We ran PBEsol ΔSCF on r2SCAN+rVV10 geometries on an O atom (in C6H17N2OZr; bonded to H and Zr; accepting an H bond from O) of the adsorbed product of the step O-Zr(NEtMe)3* + H2O → O-Zr(NEtMe)2(OH)* + HNEtMe (earlier: Zr(NEtMe)4 binds at O-H and loses NEtMe as HNEtMe) on (101)-oriented α-cristobalite SiO$_2$ with a single-silanol surface concentration of 4.9 × 10¹⁴ cm⁻² (coverage 0.61 × 10¹⁴ cm⁻²) (remark: not checked against measurements; the product may have lower forms) and found that its core-level O 1s binding-energy shift (relative to O bonded to 2 H in gaseous H2O) is -2.90 eV. When an In atom (bonded to 6 O; 3.72 Å from the defect) at interstitial H (charge -1; as H on metal; nearest metals Zn at 1.8 Å, In at 1.9 Å, Zn at 2.5 Å, In at 3.4 Å and Zn at 3.5 Å) in amorphous InGaZnO$_4$ cooled from the melt at 3 K/ps is calculated with r²SCAN (remark: not checked against measurements; a learned potential made the glass; usually not the lowest form at this charge; includes a lasting rearrangement of the glass; without the cell's charged background, about 0.2 eV higher per unit of positive charge; with the core hole its sign may differ), the initial-state In 1s binding-energy shift (relative to its element's mean in the defect-free film) is -0.23 eV and the initial-state In 1s binding-energy shift (relative to the same atom without the defect) is 0.17 eV.